Q: What does rev-vdW-DF2 give for the dissociation of MoO(NH)(OH)Cl* into MoO(NH)Cl* and OH* on Mo/N-terminated β-Mo₂N(001) (remark: this method puts whole depositions too far uphill)?
A: The reaction energy for separately adsorbed reactants and products is 0.88 eV.

Task: estimate the optB88-vdW//r2SCAN+rVV10 result for the reaction Hf(MeCp)2Me(OMe) → Hf(MeCp)2(OMe)* + Me* (Hf(MeCp)2Me(OMe) = methoxo(methyl)bis(methylcyclopentadienyl)hafnium) on bare Mo(110) surface (in-plane cell area 1.12 nm²) (remark: not checked against measurements).
Answer: energy of the adsorbed products relative to the separated reactants, with surface annealing -2.91 eV

Task: estimate the rev-vdW-DF2 result for the reaction chain-C6* → CCCCC* + C* on Ni/Si-terminated NiSi(111) (chain-C6: a chain of bare carbon atoms) (remark: not checked against measurements; the surface itself rearranges).
Answer: reaction energy for separately adsorbed reactants and products 0.12 eV

Task: estimate the rev-vdW-DF2//r2SCAN+rVV10 result for the etch step H(g) → H (on its neighbour Si), with the surface's Si-Si parted (the first reaction of H• near the Ge-Si back bond of (*Si)2(*SiH)GeH; Ge in place of the reacting Si atom) on Si(100)-(2×1), with one H on each dimer atom (1.18 nm² cell) (remark: not checked against measurements).
Answer: energy of reaction, separated reactants to product -1.12 eV